First-principles data

According to optB86b-vdW, Cd5Se4I2 (space group P-4m2) has a volume of 32.1 Å³ per atom. At the r2SCAN+rVV10 level, Tl2TeCl6 (space group Fm-3m) shows a calculated band gap of 2.59 eV. According to Boltzmann equation in PET-MAD (on a structure that the potential relaxed and DFT didn't), ordered Ga0.5Al0.5N (space group P-4m2) (temperature: 300) has a free path beyond which half of the heat is carried at 300 K by the Boltzmann equation in a learned potential of 169.7 nm. At the r2SCAN+rVV10 level, Nb6MoPd (space group R-3m) shows a density of 9.26 g/cm³, an energy above competing phases of 66 meV/atom, a cohesive energy of 6.45 eV/atom and a states at Fermi level of 0.81 per eV per atom.